Calculated properties

According to r2SCAN shifted to the HSE06 gap, Ga2K2Sb2O7 in P-3m1, trigonal has a refractive index at long wavelengths of 1.78, an electronic permittivity of 3.16, a refractive index at 589 nm of 1.82, a birefringence at long wavelengths of 0.050, a birefringence at 589 nm of 0.064 and a Abbe number of 25. According to HSE06, Fr2TlSbI6 in Fm-3m has a theoretical band gap of 1.0 eV. According to r2SCAN, La2NiPd3Al4 intermetallic in P-4m2, tetragonal has a unscreened plasma energy of free electrons of 4.15 eV, a least unscreened plasma energy over polarisations of 2.73 eV, a lowest plasmon of 12.73 eV, a plasmonic quality −ε1/ε2 at 633 nm of 0.69, a sunlight absorbed by an opaque piece of 35 % and a daylight through a 10 nm film of 36 %. According to r2SCAN+rVV10, La2Pt2Te (lanthanum platinum telluride) in P4/mbm, tetragonal has a states at Fermi level with spin-orbit coupling of 0.31 per eV per atom. At the r2SCAN level, La2Rh3IrP4 (lanthanum rhodium iridium phosphide) in P-4m2, tetragonal shows an elastic constant (C11) of 253 GPa, an elastic constant (C12) of 108 GPa, an elastic constant (C13) of 130 GPa, an elastic constant (C33) of 258 GPa, an elastic constant (C44) of 93.8 GPa and an elastic constant (C66) of 72.2 GPa. At the r2SCAN level, ordered Sr0.5Ca0.5CuF4 in I-4, tetragonal shows a net moment of 0.0 μB/atom. According to r2SCAN, Ca5Ga2Ge5 (calcium gallium germanide) in C2/m, monoclinic has a states at the Fermi level per eV per atom of its element (Ca 3d) of 0.27, a states at the Fermi level per eV per atom of its element (Ga 4s) of 0.015, a states at the Fermi level per eV per atom of its element (Ga 4p) of 0.33, a states at the Fermi level per eV per atom of its element (Ge 4s) of 0.012 and a states at the Fermi level per eV per atom of its element (Ge 4p) of 0.34. At the HSE06 level, Rb4RuO4 (rubidium ruthenium oxide) in C2/m, monoclinic shows a theoretical band gap of 2.1 eV.